Simulation summary

Compound & Space group & Case & Functional & Remark & Result \\
\hline
AlP (aluminum phosphide) & P4$_{2}$/mnm, tetragonal & (001) slab, 11.7 Å thin film & TASK & - & E$_{vac}$ − E$_{VBM}$ 5.9 eV \\
Ba3LaO4 & I4/mmm & (100) surface, 8.0 Å film & DFT-r2SCAN & - & γ$_{surf}$ 0.4 J/m2 \\
ordered Cd$_{0.6}$Zn$_{0.4}$Se$_{0.2}$Te$_{0.8}$ (11-20) surface & R3m, rhombohedral & 4.4 Å thin film & DFT-HSE06 & - & calculated bandgap 2.9 eV \\
MnSnSe4 & P2/m & - & DFT-r2SCAN & - & D(E) averaged from about 0.2 eV below to about 0.2 eV above E$_{F}$ 0.157 states/eV per atom; spin polarization around the Fermi energy 39.94 %; largest local magnetic moment (spin contribution) 3.426 μB \\
CsBH$_{4}$ & - & (001) slab, thickness ≈ 14 Å, indices referred to the ordered cell, Cl substituted for the outermost H & BLYP & - & electron affinity (EA) 2.3 eV \\
Zr$_{2}$Ta$_{2}$MoC$_{5}$ (zirconium tantalum molybdenum carbide) & Imm2, orthorhombic & (010) slab, 4.5 Å thin film & DFT-r2SCAN & - & mean nearest-neighbour distance 2.156 angstrom; geometric slab thickness excluding atomic radii 2.676 angstrom; separation of the closest pair of atoms 2.053 angstrom \\
ordered Sr$_{0.5}$Ca$_{0.5}$PdP & Pmm2, orthorhombic & - & DFT-PBEsol & - & transverse wave speed c$_{T}$ in a polycrystalline solid 2.522 km/s; elastic Debye temperature θ$_{D}$ 307.6 K \\
wolframite-type GaNbO$_{4}$ & - & - & WC & - & calculated E$_{g}$ (direct) 3.262 eV \\
CsFeI$_{4}$ (cesium iron iodide) & P2$_{1}$/c, monoclinic & selenium-for-iodine substitution (SeI) (site 4 of 4), substituted fraction x = 1/16 & DFT-HSE06 & not the ground state & calculated maximum bandgap in the neighbourhood of the Fermi energy 0.998 eV; calculated ε(lowest unoccupied) − ε(highest occupied) 0.998 eV; M$_{tot}$ per cell 19 μB; largest local magnetic moment (spin contribution) 3.846 μB \\
TiAl3 & I4/mmm & Au substituting for Al (site 5 of 5), 8.33% Au & DFT-HSE06 & - & D(E) averaged from about 0.4 eV below to about 0.4 eV above E$_{F}$ 0.370 states/eV per atom \\
intermetallic ScZr$_{2}$Ni$_{2}$ (101) surface & P4/mbm, tetragonal & 10.4 Å thin film & DFT-PBEsol & - & D(E) averaged from about 0.2 eV below to about 0.2 eV above E$_{F}$ 1.066 states/eV per atom \\
intermetallic La$_{3}$IrNi$_{2}$Zn$_{3}$ & P-62m, hexagonal & - & DFT-PBEsol & - & D(E) averaged from about 0.2 eV below to about 0.2 eV above E$_{F}$ 0.646 states/eV per atom; shear modulus (VRH average) 31.57 GPa; E$_{Hill}$ 84.23 GPa; elastic stiffness c11 114.2 GPa; elastic stiffness c12 56.01 GPa; elastic stiffness c13 75.30 GPa \\
intermetallic Rh$_{4}$Co & C2/m, monoclinic & - & optB88-vdW & - & net magnetic moment μ 0.3 μB/atom \\
Na$_{2}$ZnPH & P2$_{1}$/m, monoclinic & - & PET-MAD-S 1.6 (machine-learned potential) & - & B$_{0}$ 35 GPa \\
A15 V$_{3}$Sn & Pm-3n, cubic & gold-for-tin substitution ($\mathrm{Au_{Sn}}$), substituted fraction x = 1/8 & DFT-r2SCAN & - & D(E) averaged from about 0.4 eV below to about 0.4 eV above E$_{F}$ 1.213 states/eV per atom \\
ordered Hf$_{1.5}$Ti$_{0.5}$CS & P3m1, trigonal & boron-for-carbon substitution (BC) (next to 3 Hf and 3 Ti), substituted fraction x = 1/8 & DFT-r2SCAN & - & D(E) averaged from about 0.4 eV below to about 0.4 eV above E$_{F}$ 0.223 states/eV per atom \\
Sr$_{2}$MgSb$_{2}$ (strontium magnesium antimonide) & Cmc2$_{1}$, orthorhombic & (100) slab, 4.7 Å thin film & DFT-PBEsol & - & E$_{vac}$ − E$_{VBM}$ 3.7 eV \\
Gd2BiO2 & I4/mmm & (100) surface, 3.9 Å film & DFT-PBEsol & - & largest local magnetic moment (spin contribution) 6.800 μB \\
chalcopyrite CuGaSe$_{2}$ & I-42d, tetragonal & arsenic-for-selenium substitution (AsSe), substituted fraction x = 1/16 & DFT-r2SCAN & - & a-axis length 5.591 angstrom; cell parameter along the c axis 11.16 angstrom; mean distance between the dopant and its 4 nearest neighbours 2.365 angstrom; change in average atomic volume -0.071 % \\
intermetallic LaRhCuZn & R3m, rhombohedral & - & r2SCAN+SOC & - & D(E) averaged from about 0.2 eV below to about 0.2 eV above E$_{F}$ 0.478 states/eV per atom; average v$_{F}$ 4.374 10⁵ m/s \\
Sc4Pd2AuIn & R-3m & (11-20) surface, 7.1 Å film & DFT-PBEsol & - & γ$_{surf}$ 1.2 J/m2 \\
PdNiSb (palladium nickel antimonide) & F-43m, cubic & (110) slab, 6.2 Å thin film & HISS & doubtful: it includes the strain energy of another functional's geometry & γ$_{surf}$ 1.1 J/m2 \\
Cd2Zn4S5Se & Cm & neutral Se-on-S antisite (site 4 of 5), 36-atom cell & DFT-PBEsol & - & calculated maximum bandgap in the neighbourhood of the Fermi energy 1.208 eV; calculated ε(lowest unoccupied) − ε(highest occupied) 1.208 eV \\
Sr$_{2}$Au$_{3}$Sn$_{4}$Ge (strontium gold tin germanide) & P-4m2, tetragonal & neutral gold interstitial ($\mathrm{Au_{i}}$), 30-atom supercell, referenced to the pure elements & SevenNet-0 (machine-learned potential) & - & energy of formation 0.1 eV \\